Simulation summary

When the reaction PH3(g) → PH2* + H* (dissociative adsorption; PH2 goes to the Ga atom and H to the As atom) at the two atoms of one dimer (bare Ga and bare As) on bare GaAs(001)-c(4×4)α (the dimer is the middle one of its block, 1.28 nm² cell) is calculated with transition-state theory on r2SCAN+rVV10 (remark: this method missed its lab check on barriers), the log10 of the rate of crossing the barrier in s⁻¹ (from the gas at 1 Torr, per free site, 400 °C) is -1.7, the log10 of the rate of crossing the barrier in s⁻¹ (from the gas at 1 Torr, per free site, 550 °C) is -0.8, the log10 of the rate of crossing the barrier in s⁻¹ (from the gas at 1 Torr, per free site, 700 °C) is -0.3, the log10 of the rate constant of crossing the barrier in s⁻¹ (from the adsorbed state, 400 °C) is 3.0, the log10 of the rate constant of crossing the barrier in s⁻¹ (from the adsorbed state, 550 °C) is 4.7 and the log10 of the rate constant of crossing the barrier in s⁻¹ (from the adsorbed state, 700 °C) is 5.9. We ran transition-state theory on HSE06-D3(BJ)//r2SCAN+rVV10 on the etch step (*O)3SiF + CHF3(g) → (*O)2SiF2 + *OCHF2 (CHF3 breaking the Si-O back bond) on (101)-oriented SiO₂ in the alpha-cristobalite phase with 4.9 surface F atoms per nm² (1.63 nm² cell) (remark: r2SCAN+rVV10 missed its lab check on barriers) and found that its log10 of the rate of crossing the barrier in s⁻¹ (from the gas at 1 Torr, per free site, 25 °C) is -47.1, its log10 of the rate of crossing the barrier in s⁻¹ (from the gas at 1 Torr, per free site, 250 °C) is -26.0, its log10 of the rate of crossing the barrier in s⁻¹ (from the gas at 1 Torr, per free site, 600 °C) is -14.6, its log10 of the rate constant of crossing the barrier in s⁻¹ (from the adsorbed state, 25 °C) is -39.3 and its log10 of the rate constant of crossing the barrier in s⁻¹ (from the adsorbed state, 250 °C) is -17.4. We ran transition-state theory on RPBE//r2SCAN+rVV10 on the reaction H2(g) + Cl* → H* + HCl(g) (exchange with a surface group; the two bonds swap partners) at a surface Si atom on Cl-passivated Si(001)-(2×1) with −3.0% biaxial in-plane strain (2.22 nm² cell) (remark: not checked against measurements) and found that its log10 of the rate of crossing the barrier in s⁻¹ (from the gas at 1 Torr, per free site, 400 °C) is -12.3, its log10 of the rate of crossing the barrier in s⁻¹ (from the gas at 1 Torr, per free site, 600 °C) is -8.5, its log10 of the rate of crossing the barrier in s⁻¹ (from the gas at 1 Torr, per free site, 800 °C) is -6.2 and its log10 of the rate of crossing the barrier in s⁻¹ (from the gas at 1 Torr, per free site, 1000 °C) is -4.5. We ran transition-state theory on HSE06-D3(BJ)//r2SCAN+rVV10 on the reaction SiCl3CH3(g) → SiCl2CH3* + Cl* (dissociative adsorption) at two neighbouring atoms of a step's edge (bare C and bare C) on otherwise H-covered 4H-SiC(0001) with bilayer steps (2.62 nm² cell) (remark: r2SCAN+rVV10 missed its lab check on barriers; a spin crossing wasn't calculated; the saddle may be that of another motion) and found that its log10 of the rate of crossing the barrier in s⁻¹ (from the gas at 1 Torr, per free site, 1100 °C) is -2.4, its log10 of the rate of crossing the barrier in s⁻¹ (from the gas at 1 Torr, per free site, 1350 °C) is -1.9, its log10 of the rate of crossing the barrier in s⁻¹ (from the gas at 1 Torr, per free site, 1600 °C) is -1.5, its log10 of the rate constant of crossing the barrier in s⁻¹ (from the adsorbed state, 1100 °C) is 6.4, its log10 of the rate constant of crossing the barrier in s⁻¹ (from the adsorbed state, 1350 °C) is 7.1 and its log10 of the rate constant of crossing the barrier in s⁻¹ (from the adsorbed state, 1600 °C) is 7.6. We ran transition-state theory on ωB97M-V//r2SCAN+rVV10 on the reaction SiH4(g) → SiH3* + H* (dissociative adsorption; SiH3 goes to the N atom and H to the Ga atom) at two bonded surface atoms (bare Ga and bare N) on bare GaN(112̄0) surface (1.14 nm² cell) (remark: r2SCAN+rVV10 missed its lab check on barriers) and found that its log10 of the rate of crossing the barrier in s⁻¹ (from the gas at 1 Torr, per free site, 700 °C) is 2.6, its log10 of the rate of crossing the barrier in s⁻¹ (from the gas at 1 Torr, per free site, 900 °C) is 2.6, its log10 of the rate of crossing the barrier in s⁻¹ (from the gas at 1 Torr, per free site, 1100 °C) is 2.6, its log10 of the rate constant of crossing the barrier in s⁻¹ (from the adsorbed state, 700 °C) is 10.9, its log10 of the rate constant of crossing the barrier in s⁻¹ (from the adsorbed state, 900 °C) is 11.2 and its log10 of the rate constant of crossing the barrier in s⁻¹ (from the adsorbed state, 1100 °C) is 11.5. When the etch step (*N)2(*NH)Si(NH2) + HF(g) → (*N)2SiF(NH2)···*NH2 (HF adding across the Si-N back bond (to *NH), with a neighbouring group of the surface as the proton's relay) on Si₃N₄(0001) (β phase) covered by NH₂ at 6.0 per nm² and NH at 6.0 per nm² (1.50 nm² cell) is calculated with transition-state theory on rev-vdW-DF2//r2SCAN+rVV10 (remark: r2SCAN+rVV10 missed its lab check on barriers), the log10 of the rate of crossing the barrier in s⁻¹ (from the gas at 1 Torr, per free site, 250 °C) is -4.4, the log10 of the rate of crossing the barrier in s⁻¹ (from the gas at 1 Torr, per free site, 600 °C) is -1.8, the log10 of the rate constant of crossing the barrier in s⁻¹ (from the adsorbed state, 25 °C) is -11.0, the log10 of the rate constant of crossing the barrier in s⁻¹ (from the adsorbed state, 250 °C) is -1.0 and the log10 of the rate constant of crossing the barrier in s⁻¹ (from the adsorbed state, 600 °C) is 4.4. We ran transition-state theory on rev-vdW-DF2//r2SCAN+rVV10 on the etch step *AlF2 + HCl(g) → *AlF2-Cl + H (on 1 O) (HCl splitting its H-Cl bond) on amorphous Al2O3 with 7.2 F per nm² (at a site with one Al that starts bonded to F at 1.65, F at 1.72, O at 1.79 and O at 1.82 Å, 1.11 nm² cell) (remark: not checked against measurements; one patch of a glass that a learned potential made; one site of one small amorphous model; the surface is metastable, as it has a lower form) and found that its log10 of the rate of crossing the barrier in s⁻¹ (from the gas at 1 Torr, per free site, 250 °C) is 0.1, its log10 of the rate of crossing the barrier in s⁻¹ (from the gas at 1 Torr, per free site, 600 °C) is 1.1, its log10 of the rate constant of crossing the barrier in s⁻¹ (from the adsorbed state, 25 °C) is -1.6, its log10 of the rate constant of crossing the barrier in s⁻¹ (from the adsorbed state, 250 °C) is 4.4 and its log10 of the rate constant of crossing the barrier in s⁻¹ (from the adsorbed state, 600 °C) is 7.6. When the reaction H2O(g) → OH* + H* (dissociative adsorption) at the two atoms of one dimer (bare Ge and bare Ge) on otherwise hydrogen-covered germanium (001)-(2×1) surface (2.56 nm² cell) is calculated with transition-state theory on rev-vdW-DF2//r2SCAN+rVV10 (remark: r2SCAN+rVV10 missed its lab check on barriers), the log10 of the rate of crossing the barrier in s⁻¹ (from the gas at 1 Torr, per free site, 300 °C) is 0.3, the log10 of the rate of crossing the barrier in s⁻¹ (from the gas at 1 Torr, per free site, 400 °C) is 0.6, the log10 of the rate of crossing the barrier in s⁻¹ (from the gas at 1 Torr, per free site, 500 °C) is 0.8, the log10 of the rate constant of crossing the barrier in s⁻¹ (from the adsorbed state, 300 °C) is 6.6, the log10 of the rate constant of crossing the barrier in s⁻¹ (from the adsorbed state, 400 °C) is 7.4 and the log10 of the rate constant of crossing the barrier in s⁻¹ (from the adsorbed state, 500 °C) is 7.9. We ran transition-state theory on HSE06-D3(BJ)//r2SCAN+rVV10 with a CCSD(T) cluster correction on the reaction H(g) + Cl* → HCl(g) (abstraction by a radical) at a surface Si atom on Cl-terminated Si(001)-(2×1) with one subsurface Ge atom directly below the reaction site (2.36 nm² cell) (remark: r2SCAN+rVV10 missed its lab check on barriers) and found that its log10 of the rate of crossing the barrier in s⁻¹ (from the gas at 1 Torr, per free site, 400 °C) is 2.0, its log10 of the rate of crossing the barrier in s⁻¹ (from the gas at 1 Torr, per free site, 600 °C) is 2.9, its log10 of the rate of crossing the barrier in s⁻¹ (from the gas at 1 Torr, per free site, 800 °C) is 3.5 and its log10 of the rate of crossing the barrier in s⁻¹ (from the gas at 1 Torr, per free site, 1000 °C) is 3.9. When the etch step *SnF + HF(g) → *SnF-F + H (on 1 O) (HF splitting its H-F bond) on fluorinated rutile SnO2(110), with 4.7 terminal F and 4.7 bridging F per nm² (1.29 nm² cell) is calculated with transition-state theory on r2SCAN+rVV10 (remark: not checked against measurements; sensitive to the slab's thickness), the log10 of the rate of crossing the barrier in s⁻¹ (from the gas at 1 Torr, per free site, 25 °C) is -16.5, the log10 of the rate of crossing the barrier in s⁻¹ (from the gas at 1 Torr, per free site, 250 °C) is -8.7, the log10 of the rate of crossing the barrier in s⁻¹ (from the gas at 1 Torr, per free site, 600 °C) is -4.5, the log10 of the rate constant of crossing the barrier in s⁻¹ (from the adsorbed state, 25 °C) is -13.9, the log10 of the rate constant of crossing the barrier in s⁻¹ (from the adsorbed state, 250 °C) is -3.0 and the log10 of the rate constant of crossing the barrier in s⁻¹ (from the adsorbed state, 600 °C) is 2.8. When the reaction SiH4(g) → SiH3* + H* (dissociative adsorption; SiH3 goes to the N atom and H to the Al atom) at two bonded surface atoms (bare Al and bare N) on bare AlN(112̄0) surface (1.07 nm² cell) is calculated with transition-state theory on RPBE//r2SCAN+rVV10 (remark: r2SCAN+rVV10 missed its lab check on barriers), the log10 of the rate of crossing the barrier in s⁻¹ (from the gas at 1 Torr, per free site, 1100 °C) is 1.9, the log10 of the rate of crossing the barrier in s⁻¹ (from the gas at 1 Torr, per free site, 1350 °C) is 2.0 and the log10 of the rate of crossing the barrier in s⁻¹ (from the gas at 1 Torr, per free site, 1600 °C) is 2.0. When the reaction AsH3(g) → AsH2* + H* (dissociative adsorption) at the two atoms of one dimer (bare Si and bare Si) on clean Si(001)-2×1, with one Sn atom in the nearest like top site that isn't bonded to the site (2.36 nm² cell) is calculated with transition-state theory on r2SCAN+rVV10 (remark: this method missed its lab check on barriers), the log10 of the rate of crossing the barrier in s⁻¹ (from the gas at 1 Torr, per free site, 600 °C) is 4.3, the log10 of the rate of crossing the barrier in s⁻¹ (from the gas at 1 Torr, per free site, 800 °C) is 4.0 and the log10 of the rate of crossing the barrier in s⁻¹ (from the gas at 1 Torr, per free site, 1000 °C) is 3.9.